Calculated properties

## Mn4FeNi5 (C2/m), neutral Mn vacancy (next to 2 Fe, 4 Mn and 8 Ni), 30-atom cell
DFT-PBEsol results
mean outward shift of the defect site's first shell of neighbours: -0.046 Å
largest shift of a host atom: 0.179 Å

## Ca2Ir2InSn3 (Cm), (010) surface, 10.8 Å film
DFT (r2SCAN) results
mean distance to the nearest neighbour: 2.755 Å
distance between the film's outermost nuclei: 8.997 Å
shortest distance between two atoms: 2.626 Å

## 1T-hafnium(IV) sulfide (No. 164), Mn$_{\mathrm{Hf}}$ defect, 1 in 9
optB86b-vdW+U results
net spin moment of the cell: 2.999 μB
largest spin moment on one atom: 3.567 μB

## CaPdIn (No. 157), Au$_{\mathrm{Pd}}$ defect (next to 3 Ca and 6 In), 1 in 9
DFT-PBEsol results
substitution energy: 0.21 eV

## In$_2$Te (No. 164)
DFT (LDA) results
energy of formation: -0.18 eV per atom
experiment: In2Te (orthorhombic, Pnnm): formation enthalpy -79.9 kJ/mol (298 K)

## Co$_2$ZnSi, thin (110)-oriented layer, about 11 Å thick (on the ordered crystal's own axes), with Fe for the outermost Co
DFT (r2SCAN) results
net moment: 0.55 μB per atom

## W$_2$Mo$_3$S$_4$Se$_6$ (No. 8)
HSE06+D3(BJ) results
calculated widest gap near the Fermi level: 1.448 eV
calculated gap between filled and empty levels: 1.448 eV

## BaSrPdAl(11$\bar{2}$0) (No. 160), 6.6 Å film
hybrid DFT (HSE06) results
work function: 2.59 eV

## triiron silicide (No. 123), neutral Va$_{\mathrm{Fe}}$ defect (next to 4 Fe and 4 Si), 32-atom cell, Fe-rich
optPBE-vdW results
remark: doubtful: it includes the strain energy of another functional's geometry
defect formation energy: 0.77 eV

## Ta$_3$MoZn$_8$ (No. 156)
DFT-PBEsol results
density of states within about 0.4 eV of the Fermi level: 0.385 states/eV per atom

## URhAl (No. 189), Ru$_{\mathrm{Rh}}$ defect (next to 6 Al and 3 U), 11.1% Ru
DFT-PBEsol results
density of states within about 0.4 eV of the Fermi level: 1.726 states/eV per atom
spin polarisation near the Fermi level: 49.62 %
net spin moment of the cell: 16.07 μB
largest spin moment on one atom: 1.586 μB

## ZrPt$_2$S$_2$Te$_4$ (No. 156), neutral Te$_{\mathrm{Zr}}$ defect, 36-atom cell
vdW-DF2 results
density of states within about 0.4 eV of the Fermi level: 0.390 states/eV per atom